Calculated properties

Compound & Space group & Theory & Density of states effective mass of holes calculated with the HSE06 hybrid functional [m_e] \\
\hline
chalcopyrite AgGaSe$_{2}$ & - & HSE06 with spin-orbit coupling where it matters, at 300 K & 0.58 \\
Ge & - & HSE06 with spin-orbit coupling where it matters, at 300 K & 0.39 \\
TlTeS & P1, triclinic & HSE06 with spin-orbit coupling where it matters, at 300 K & 0.68 \\
SrCuSeF & P4/nmm & HSE06 with spin-orbit coupling where it matters, at 300 K & 1.65 \\